First-principles data

We ran DFT-r2SCAN on the Si adatom on Si-terminated CuAl2-type Ta2Si(211) (top atoms shifted to the lowest form found in the cut's own cell) (remark: not checked against measurements; this form of the face wouldn't be stable in equilibrium) and found that its effective formation energy (against the bulk, stoichiometric crystal at 300 °C) is -0.19 eV.
When Si on Pd's site paired with one Pd vacancy in PdSi in Pnma is calculated with DFT-r2SCAN (remark: this method missed its lab check on diffusion in compounds), the effective formation energy (stoichiometric crystal at 300 °C) is 2.06 eV.
When the Si adatom on the Si-terminated (10-11) surface of C40 NbSi<sub>2</sub> (surface reconstruction not considered) is calculated with DFT-PBEsol (remark: not checked against measurements; its lowest form is Si vacancy plus 2 × Si adatom; may depend on the cell's size; may not be converged with the cell's size; uses lower magnetic states in which it wasn't relaxed; another, rearranged cut of this plane is lower; this ideal face wouldn't be stable in equilibrium), the effective formation energy (against the bulk, stoichiometric crystal at 300 °C) is -0.52 eV.
When the Si atom adsorbed on the Ca/Si-terminated R-3m-CaSi<sub>2</sub>(10-11) surface (ideal bulk truncation, energetically most favorable termination) is calculated with DFT-PBEsol (remark: not checked against measurements; may include the magnetism of the slab's underside; uses lower magnetic states in which it wasn't relaxed; this ideal face wouldn't be stable in equilibrium), the effective formation energy (against the bulk, stoichiometric crystal at 300 °C) is -0.58 eV.
We ran DFT-r2SCAN on the Al adatom on Al-terminated fluorite PtAl2(111) (ideal cut, lowest-energy termination) (remark: not checked against measurements) and found that its effective formation energy (against the bulk, stoichiometric crystal at 300 °C) is 0.31 eV.
When an extra Al atom adsorbed on the terminating Al/Zr layer of CrB-type ZrAl(001) (surface reconstruction not considered) is calculated with RPBE (remark: not checked against measurements; uses lower magnetic states in which it wasn't relaxed; this ideal face wouldn't be stable in equilibrium), the effective formation energy (against the bulk, stoichiometric crystal at 300 °C) is -0.20 eV.
When the Al adatom on Al-terminated CsCl-type ScAl(100) (ideal cut, lowest-energy termination) is calculated with DFT-r2SCAN (remark: not checked against measurements), the effective formation energy (against the bulk, stoichiometric crystal at 300 °C) is 1.13 eV.
When a vacant Ti site on the Si/Ti-terminated (010) facet of TiSi (structure type FeB) (surface reconstruction not considered) is calculated with RPBE (remark: not checked against measurements; uses lower magnetic states in which it wasn't relaxed; this ideal face wouldn't be stable in equilibrium), the effective formation energy (against the bulk, stoichiometric crystal at 300 °C) is 0.42 eV.
We ran DFT-PBEsol on the La adatom on Al/La-terminated C15 Al2La(111) (outermost atoms shifted to the lowest-energy configuration found without enlarging the as-cut cell) (remark: not checked against measurements) and found that its effective formation energy (against the bulk, stoichiometric crystal at 300 °C) is 0.05 eV.
We ran DFT-PBEsol on Au on Al's site paired with one Al vacancy in AuAl2 in Fm-3m (remark: the same calculation in r2SCAN missed its lab check on diffusion in compounds) and found that its effective formation energy (stoichiometric crystal at 300 °C) is 2.93 eV.
We ran RPBE on the Al vacancy on the Al-terminated (001) surface of P21/m AuAl (lowest-energy termination of the ideal cut, indices refer to the β = 92° cell) (remark: not checked against measurements; its lowest form is 2 × Al vacancy plus Al on Au's site plus Au on Al's site plus Al adatom; a lower form of the defect may exist; may depend on the cell's size; may not be converged with the cell's size; this ideal face wouldn't be stable in equilibrium) and found that its effective formation energy (against the bulk, stoichiometric crystal at 300 °C) is -0.43 eV.
When a vacancy on the calcium sublattice (VCa) in Al-Ca compound Al<sub>2</sub>Ca in Fd-3m, No. 227 is calculated with DFT-r2SCAN (remark: this method missed its lab check on diffusion in compounds), the effective formation energy (stoichiometric crystal at 300 °C) is 1.46 eV.
We ran RPBE on the Si adatom on the Ca-terminated (010) surface of CrB-type CaSi (ideal bulk truncation, energetically most favorable termination) (remark: not checked against measurements) and found that its effective formation energy (against the bulk, stoichiometric crystal at 300 °C) is 0.43 eV.
When the Ti adatom on the Si/Ti-terminated (10-10) surface of Mn<sub>5</sub>Si<sub>3</sub>-type Ti<sub>5</sub>Si<sub>3</sub> (ideal bulk truncation, energetically most favorable termination) is calculated with RPBE (remark: not checked against measurements; uses lower magnetic states in which it wasn't relaxed), the effective formation energy (against the bulk, stoichiometric crystal at 300 °C) is 0.43 eV.
When complex of one Si atom on an Hf site and one Hf vacancy in dihafnium silicide in I4/mcm, No. 140 is calculated with DFT-PBEsol (remark: the same calculation in r2SCAN missed its lab check on diffusion in compounds), the effective formation energy (stoichiometric crystal at 300 °C) is 5.90 eV.
We ran DFT-r2SCAN on a vacancy on the silicon sublattice (VSi) in titanium disilicide in Fddd, No. 70 (cell axes in order of increasing length a, b, c) (remark: this method missed its lab check on diffusion in compounds) and found that its effective formation energy (stoichiometric crystal at 300 °C) is 2.46 eV.
When the Al adatom on Al-terminated D022 Al3Nb(110) (ideal cut, lowest-energy termination) is calculated with DFT-r2SCAN (remark: not checked against measurements), the effective formation energy (against the bulk, stoichiometric crystal at 300 °C) is 0.63 eV.
We ran RPBE on the Lu adatom on Al-terminated C15 Al2Lu(111) (ideal cut, lowest-energy termination) (remark: not checked against measurements) and found that its effective formation energy (against the bulk, stoichiometric crystal at 300 °C) is 0.44 eV.
When the Ni adatom on Al-terminated D513 Ni2Al3(10-11) (ideal cut, lowest-energy termination) is calculated with DFT-PBEsol (remark: not checked against measurements), the effective formation energy (against the bulk, stoichiometric crystal at 300 °C) is 0.75 eV.
We ran DFT-r2SCAN on an aluminum self-interstitial (Al<sub>i</sub>) in Pd-Al compound PdAl in P2<sub>1</sub>3, No. 198 (remark: not checked against measurements; its lowest form is Al on Pd's site plus Pd interstitial) and found that its effective formation energy (stoichiometric crystal at 300 °C) is 3.74 eV.
When complex of one Sc atom on an Al site and one Al vacancy in scandium trialuminide in Pm-3m, No. 221 is calculated with DFT-PBEsol (remark: the same calculation in r2SCAN missed its lab check on diffusion in compounds), the effective formation energy (stoichiometric crystal at 300 °C) is 2.92 eV.
We ran DFT-r2SCAN on Al-Ca divacancy in Al4Ca in I4/mmm (remark: this method missed its lab check on diffusion in compounds) and found that its effective formation energy (stoichiometric crystal at 300 °C) is 1.32 eV.
We ran RPBE on the zirconium vacancy defect at the (010)-oriented surface of CrB-type ZrSi terminated by silicon atoms (ideal bulk truncation, energetically most favorable termination) (remark: not checked against measurements) and found that its effective formation energy (against the bulk, stoichiometric crystal at 300 °C) is 2.12 eV.
When a vacancy on the nickel sublattice (VNi) in nickel monoaluminide in Pm-3m, No. 221 is calculated with RPBE (remark: the same calculation in r2SCAN missed its lab check on diffusion in compounds), the effective formation energy (stoichiometric crystal at 300 °C) is 0.61 eV.
When a nickel self-interstitial (Ni<sub>i</sub>) in Ni-Al compound Ni<sub>5</sub>Al<sub>3</sub> in Cmmm, No. 65 (with lattice parameters ordered a < b) is calculated with DFT-PBEsol (remark: not checked against measurements), the effective formation energy (stoichiometric crystal at 300 °C) is 3.69 eV.
We ran DFT-PBEsol on a vacancy on the silicon sublattice (VSi) in pentatungsten trisilicide in I4/mcm, No. 140 (remark: the same calculation in r2SCAN missed its lab check on diffusion in compounds) and found that its effective formation energy (stoichiometric crystal at 300 °C) is 0.88 eV.
When a vacancy on the hafnium sublattice (VHf) in hafnium monosilicide in Pnma, No. 62 is calculated with DFT-r2SCAN (remark: this method missed its lab check on diffusion in compounds), the effective formation energy (stoichiometric crystal at 300 °C) is 2.26 eV.
We ran DFT-PBEsol on the Al adatom on Al/Ru-terminated Os2Al3-type Ru2Al3(110) (ideal cut) (remark: not checked against measurements; this ideal face wouldn't be stable in equilibrium; uses lower magnetic states in which it wasn't relaxed) and found that its effective formation energy (against the bulk, stoichiometric crystal at 300 °C) is -0.03 eV.
We ran RPBE on a vacancy on the vanadium sublattice (v<sub>V</sub>) in vanadium disilicide in P6<sub>2</sub>22, No. 180 (remark: the same calculation in r2SCAN missed its lab check on diffusion in compounds; uses lower magnetic states in which it wasn't relaxed) and found that its effective formation energy (stoichiometric crystal at 300 °C) is 1.92 eV.
We ran DFT-r2SCAN on a vacancy on the aluminum sublattice (VAl) in Al-Ni compound Al<sub>3</sub>Ni in Pnma, No. 62 (remark: this method missed its lab check on diffusion in compounds) and found that its effective formation energy (stoichiometric crystal at 300 °C) is 1.50 eV.
We ran RPBE on a vacancy on the platinum sublattice (VPt) in Pt-Al compound PtAl in P2<sub>1</sub>3, No. 198 (remark: the same calculation in r2SCAN missed its lab check on diffusion in compounds) and found that its effective formation energy (stoichiometric crystal at 300 °C) is 1.41 eV.
We ran RPBE on a vacant Ru site on the Al/Ru-terminated (110) facet of RuAl (structure type CsCl) (surface reconstruction not considered) (remark: not checked against measurements; uses lower magnetic states in which it wasn't relaxed) and found that its effective formation energy (against the bulk, stoichiometric crystal at 300 °C) is 0.44 eV.